Ba₂AlAsSe₅ (Pnma, no. 62) by r2SCAN+rVV10 => mean Bader basin volume V_Bader of Ba 27.5 Å³, mean Bader basin volume V_Bader of Al 5.8 Å³, mean Bader basin volume V_Bader of As 21.3 Å³, mean Bader basin volume V_Bader of Se 36.3 Å³
Mo₅GeB₂ (I4/mcm, no. 140) by DFT (r2SCAN) => mean Bader basin volume V_Bader of Mo 13.9 Å³, mean Bader basin volume V_Bader of Ge 15.2 Å³, mean Bader basin volume V_Bader of B 9.1 Å³
Ti₂Nb₂VB₆ (Cmmm, no. 65) by DFT (r2SCAN) => mean Bader basin volume V_Bader of Ti 9.1 Å³, mean Bader basin volume V_Bader of Nb 13.6 Å³, mean Bader basin volume V_Bader of V 8.7 Å³, mean Bader basin volume V_Bader of B 9.5 Å³
Ba₄GaI₂Br (P2/m, no. 10) by r2SCAN+rVV10 => mean Bader basin volume V_Bader of Ba 32.4 Å³, mean Bader basin volume V_Bader of Ga 52.7 Å³, mean Bader basin volume V_Bader of I 53.2 Å³, mean Bader basin volume V_Bader of Br 40.8 Å³